Simulation summary

| formula | space group | case | theory | remark | result | expt. |
|---|---|---|---|---|---|---|
| Ga₂Te₃ | Cc | - | HSE06 | - | theoretical bandgap 1.4 eV | Ga2Te3 (F-43m): band gap = 1.3 eV |
| LiAcPb₂Se₄ | I4/mmm | - | r2SCAN | - | conduction-band effective mass 0.16 m₀ | - |
| Nb2GaSb3 | P-4m2 | - | r2SCAN | - | near-Fermi-level density of states (DOS, window half-width ≈ 0.2 eV) 0.262 states/eV per atom | - |
| MgAg₂GeSe₄ | I4̄ | under uniaxial strain of +1.6% in the [100] direction | B1WC | - | theoretical bandgap 1.5 eV | - |
| Hf₄ZnSnN₂ | P6̄m2 | - | r2SCAN | - | enthalpy of formation -1.1 eV/atom | - |
| Ni₆Zn₂C | Fm3̄m | - | LDA | - | enthalpy of formation -0.2 eV/atom | - |
| δ-Al₃Ni₂ | - | - | RPA@r²SCAN | - | enthalpy of formation -0.6 eV/atom | formation enthalpy = -67.5 kcal/mol (298 K) |
| In4P2AsSb | P3m1 | -3% biaxial strain in the (0001) plane, other dimensions held | vdW-DF2 | - | theoretical bandgap 0.0 eV | - |
| Ca₂N₂S | C2/c | under uniaxial strain of +1.6% in the [010] direction | PBEsol | without LO-TO splitting | top zone-centre optical mode 1576 cm-1 | - |
| InSnS₃ | P3̄1m | - | HISS | - | theoretical minimum direct band gap 2.257 eV | - |
| Y₅Zn | P4/mmm | - | PBEsol | without LO-TO splitting | top zone-centre optical mode 147 cm-1 | - |
| Ga₄S₄TeSe | Imm2 | - | PBEsol | - | volume per atom 25 A^3/atom | - |
| P₄Se₃ | Pnma | - | HSE06+D3(BJ) | - | theoretical bandgap 2.1 eV | - |
| LaAgOSe | P4/nmm | under uniaxial strain of -2% in the [001] direction | r²SCAN+D3(BJ)-ATM | - | volume per atom 20 A^3/atom | - |
| Mn₆N | P3̄1m | - | PBEsol | - | near-Fermi-level density of states (DOS, window half-width ≈ 0.2 eV) 1.055 states/eV per atom; modulus of rigidity (Hill average) 162.2 GPa; E_VRH 414.9 GPa; c11 527.2 GPa; c12 196.2 GPa; c13 214.6 GPa | - |
| ZrGaAl₂ | I4/mmm | - | PBEsol | without LO-TO splitting | top zone-centre optical mode 305 cm-1 | - |